- In3Al2GaSe6, 2D sheet, under an in-plane biaxial strain of +2.25%: DFT (PBEsol) (remark: doubtful) ionization potential (IP) 6.09 eV
- SnGeSb4Te8, 2D sheet, uniaxial Δa/a0 = +2%, with a the shortest lattice vector: DFT (PBEsol) ionization potential (IP) 4.78 eV